Computed values

3C-SiC (F-43m), interstitial O, charge state q = 0
functional: HSE06 (partly with r²SCAN force constants) + T-matrix
remark: not checked against measurements; from a small supercell, whose images affect the defect strongly; rough, as an atom is too loosely held to be harmonic
frequency of the lowest phonon-scattering resonance, sharp or broad, determined from scattering phase shifts: 1.0 THz